First-principles data

Task: estimate the PBEsol result for the neutral point defect Ti$_{\mathrm{Sr}}$ in cubic Sr$_{2}$TiRuO$_{6}$ (Fm-3m, cubic) (40-atom cell, from the pure elements).
Answer: formation energy 1.26 eV

Task: estimate the r²SCAN result for rhombohedral Sc$_{2}$IrPt$_{3}$ (R-3m, rhombohedral).
Answer: elastic constant C33 344.2 GPa, elastic constant C44 73.96 GPa, Poisson's ratio (Hill average) 0.319, longitudinal speed of sound in a polycrystal 4.774 km/s, transverse speed of sound in a polycrystal 2.460 km/s and elastic Debye temperature 317.9 K

Q: What does PET-OMat-S+D3(BJ) (machine-learned potential) give for the neutral point defect V$_{\mathrm{Hf}}$ in trigonal HfZr$_{2}$SnSe$_{8}$ (P-3m1, trigonal) (48-atom cell, from the pure elements) (remark: doubtful: the cell, or its vacuum, may be too small for this result)?
A: The formation energy is 6.52 eV.

Task: estimate the HSE12s result for monoclinic Cs$_{4}$Pb$_{4}$I$_{9}$Br$_{3}$ (Pm, monoclinic).
Answer: computed band gap 3.20 eV

Q: What does PBEsol give for tetragonal Ga$_{2}$S$_{2}$Te (I4$_{1}$md, tetragonal)?
A: The volume is 25.5 Å³ per atom.

Q: What does r²SCAN give for orthorhombic BiRhO$_{3}$(001) surface (Pnma, orthorhombic) (5.3 Å film)?
A: The ionization energy is 4.33 eV.

Q: What does WC give for ZrGeO4 (P21/c) (remark: doubtful: it includes the strain energy of another functional's geometry)?
A: The formation energy is -2.54 eV per atom.

Q: What does r²SCAN give for the (0001) surface of WCuAl (P3112) (10.6 Å film)?
A: The density of states within about 0.2 eV of the Fermi level is 0.643 states/eV per atom.